| crystal | space group | case | method | lattice thermal conductivity within one 100 nm grain (a) [W/(m K)] | lattice thermal conductivity within one 100 nm grain (b) [W/(m K)] | lattice thermal conductivity within one 100 nm grain (c) [W/(m K)] |
|---|---|---|---|---|---|---|
| rhombohedral Ba7Pt(BO3)6 | R-3 | 300 K | DFT (r2SCAN) | 1.1 | 1.1 | 1.3 |